First-principles data

[r2SCAN] rhombohedral NiCu2P (#160): formation enthalpy = -0.14 eV/atom
[r2SCAN] monoclinic CoGe13Si17P (#6): formation enthalpy = 0.02 eV/atom
[r2SCAN] monoclinic RbEu(NH2)3 (#15): formation enthalpy = -0.55 eV/atom
[r2SCAN] orthorhombic Mn3CoP2 (#26): formation enthalpy = -0.58 eV/atom
[r2SCAN] trigonal KSiBO4 (#159): formation enthalpy = -2.72 eV/atom
[r2SCAN] orthorhombic Y2AuIn3 (#25): formation enthalpy = -0.67 eV/atom
[r2SCAN] tetragonal La2PdPt3As4 (#115): formation enthalpy = -1.05 eV/atom
[r2SCAN] TiNbNi2Si4 (P4mm): formation enthalpy = -0.58 eV/atom